DFT results

K₂CuPbN₆O₁₂ (Fmmm), neutral interstitial copper (Cuᵢ), cell size N_atoms = 44 | r²SCAN (remark: doubtful: this method may have relaxed the cell to another structure than the given one) | density of states within about 0.4 eV of the Fermi energy 0.080 states/eV per atom | spin polarization near E_F -70.72 % | maximum local spin moment 0.293 μB
Cs₂ZnP₂Se₆ (P1̄), aluminum atom occupying a zinc lattice site (Al(Zn)), on 1 of 4 sublattice sites | DD-RSH-CAM (remark: doubtful) | computed largest energy gap near the Fermi level 1.763 eV